Calculated properties

Q: What does r2SCAN give for Ni$_{3}$YAs$_{2}$ (P$\bar{3}$m1, No. 164)?
A: The unscreened intraband plasma energy is 4.87 eV, the minimum principal-axis bare plasma energy ħω_p,min is 4.29 eV, the energy of the lowest-lying plasmon is 18.28 eV, the solar absorptance of an opaque sample is 45 %, the visible transmittance T$_{vis}$ at a film thickness of 10 nm is 38 % and the spectral extent of optical hyperbolicity is 0.00 eV.

Task: estimate the r2SCAN result for Zn$_{5}$Nd (P6/mmm, No. 191).
Answer: intensity reflection coefficient at 450 nm 58 %, intensity reflection coefficient at 550 nm 55 %, intensity reflection coefficient at 633 nm 53 % and intensity reflection coefficient at 650 nm 53 %

Q: What does r2SCAN+rVV10 give for C$_{4}$H$_{10}$Cl$_{4}$S$_{2}$Te (P2$_{1}$, No. 4)?
A: The minimum C–H interatomic distance is 1.09 Å, the minimum C–S interatomic distance is 1.80 Å and the minimum Te–Cl interatomic distance is 2.46 Å.

Task: estimate the r2SCAN result for Co3Pt (Pmmm).
Answer: Drude plasma frequency 6.35 eV, rms band velocity at the Fermi level 5.13 ×10⁵ m/s, resistivity–mean free path product (ρλ) 7.92 ×10⁻¹⁶ Ω m², smallest principal plasma frequency 5.82 eV, plasma frequency along the direction where it is highest 6.90 eV and ρλ product along the best axis 5.70 ×10⁻¹⁶ Ω m²

Task: estimate the r2SCAN result for Ru3PdGa4 (Pmmm).
Answer: C$_{44}$ 104 GPa, C$_{55}$ 95.6 GPa and C$_{66}$ 108 GPa

Task: estimate the r2SCAN result for PtMgBa (P4/nmm, No. 129).
Answer: volume-normalized absorption cross section of a small nanosphere in water (400–700 nm) 23 μm²/μm³ and volume-normalized absorption cross section of a small nanosphere in water (700–1350 nm) 5.8 μm²/μm³

Task: estimate the r2SCAN+rVV10 result for C12H8O4Pb (C2/c).
Answer: 2p-projected electron count per C site in the occupied bands 2.7, C 2p-band center vs. VBM (occupied states) -4.77 eV, 2p-projected electron count per O site in the occupied bands 4.7 and O 2p-band center vs. VBM (occupied states) -3.23 eV

Q: What does r2SCAN+rVV10 give for BiZnBa$_{2}$As (P2$_{1}$/m, No. 11)?
A: The electron effective mass along b is 0.19 m₀, the conduction-band effective mass 8° off the bc-plane normal is 0.69 m₀ and the effective electron mass at 8° to the c direction is 0.78 m₀.

Task: estimate the r2SCAN shifted to the HSE06 gap result for Pt$_{3}$Mg$_{2}$O$_{8}$ (C2/m, No. 12).
Answer: energy at which direct absorption first reaches 1 per micrometre 3.24 eV, computed absorption onset relative to the band gap 0.20 eV, energy at which direct absorption first reaches 10 per micrometre 3.66 eV, direct absorption coefficient at 589 nm 0.00 per μm and ideal solar cell efficiency for a 0.5 μm thick absorber with direct absorption only 2.4 %

Q: What does r2SCAN give for LaPtZn2Si (Imm2)?
A: The Re ε$_{r}$ at 633 nm wavelength is -5.1 and the imaginary part of the dielectric function at 633 nm is 13.

Q: What does HSE06 give for ordered Ba$_{0.25}$Ca$_{0.75}$F$_{2}$ (Pm$\bar{3}$m, No. 221)?
A: The computed band gap E$_{g}$ is 8.58 eV.

Q: What does r2SCAN give for Am2Hf2O7 (Fd-3m)?
A: The 6d-projected electron count per Am site in the occupied bands is 1.1, the Am 6d-band center vs. VBM (occupied states) is -4.78 eV, the 5f-projected electron count per Am site in the occupied bands is 6.3, the Am 5f-band center vs. VBM (occupied states) is -0.92 eV, the 5d-projected electron count per Hf site in the occupied bands is 1.7 and the Hf 5d-band center vs. VBM (occupied states) is -5.09 eV.

Task: estimate the r2SCAN+U result for FeMn$_{3}$KO$_{8}$ (Cm, No. 8).
Answer: mean atoms-in-molecules (AIM) basin volume for K 17.3 Å³, mean atoms-in-molecules (AIM) basin volume for Mn 6.7 Å³, mean atoms-in-molecules (AIM) basin volume for Fe 7.4 Å³ and mean atoms-in-molecules (AIM) basin volume for O 11.9 Å³

Q: What does r2SCAN give for RuCeAsH (P4/nmm, No. 129)?
A: The formation energy from the elements is -0.89 eV atom⁻¹.

Task: estimate the r2SCAN result for Ga$_{3}$RhBa$_{4}$ (Pmm2, No. 25).
Answer: C$_{11}$ 52.5 GPa, C$_{12}$ 15.1 GPa, C$_{13}$ 15.5 GPa, C$_{22}$ 46.9 GPa, C$_{23}$ 24.3 GPa and C$_{33}$ 23.4 GPa

Task: estimate the r2SCAN result for In$_{6}$Y$_{5}$Sr (Immm, No. 71).
Answer: minimum Y–In interatomic distance 3.21 Å and minimum Sr–In interatomic distance 3.37 Å

Q: What does r2SCAN+rVV10 give for SnAlSe$_{2}$ (I4/mcm, No. 140)?
A: The volume per atom is 26.1 Å³/atom.

Q: What does r2SCAN+rVV10 give for C$_{14}$H$_{8}$ClCuN$_{5}$O$_{4}$ (Cc, No. 9)?
A: The elastic shear modulus is 4.8 GPa, the Young modulus is 13.0 GPa, the Poisson's ratio is 0.37, the ρ is 1.92 g/cc, the B is 15.4 GPa and the universal anisotropy index A^U is 2.9.

Task: estimate the r2SCAN result for ZnAg$_{2}$KF$_{5}$ (Immm, No. 71).
Answer: electron effective mass for density of states calculations 0.51 m₀, N$_{c}$ at room temperature 9e+18 cm⁻³, energy distance from the lowest conduction band to the next 4.35 eV, hole effective mass m$_{h}$* 4.6 m₀, valence-band density-of-states effective mass 9.1 m₀ and effective density of states in the valence band at room temperature 6.9e+20 cm⁻³

Task: estimate the r2SCAN result for Y3(SeO3)4F (P63).
Answer: minimum Se–O interatomic distance 1.67 Å, minimum Y–O interatomic distance 2.23 Å and minimum Y–F interatomic distance 2.30 Å

Task: estimate the r2SCAN result for RhAc$_{2}$Si$_{3}$ (Fmmm, No. 69).
Answer: minimum Rh–Si interatomic distance 2.43 Å, d$_{NN}$(Si–Si) 2.44 Å, minimum Ac–Rh interatomic distance 3.32 Å and minimum Ac–Si interatomic distance 3.32 Å

Task: estimate the r2SCAN result for NiMgTb (Cmcm, No. 63).
Answer: lightness in the CIE L*a*b* color space 83, CIELAB a* (+ red, − green) 1, CIELAB b* 2 and metric chroma C*$_{ab}$ 3

Q: What does r2SCAN give for Sn$_{2}$Pt$_{3}$Ge$_{2}$ (C2/m, No. 12)?
A: The mean atoms-in-molecules (AIM) basin volume for Pt is 22.1 Å³, the mean atoms-in-molecules (AIM) basin volume for Sn is 21.0 Å³ and the mean atoms-in-molecules (AIM) basin volume for Ge is 15.2 Å³.

Task: estimate the r2SCAN result for In14SnBi (P4/mmm) (remark: metallic, and in good metals electrons carry most of the heat).
Answer: B/G 12.4, longitudinal speed of sound 2.47 km/s, shear wave velocity 0.67 km/s, mean sound speed 0.76 km/s, T$_{Debye}$ 76 K and minimal lattice thermal conductivity (k$_{min}$) 0.24 W m⁻¹ K⁻¹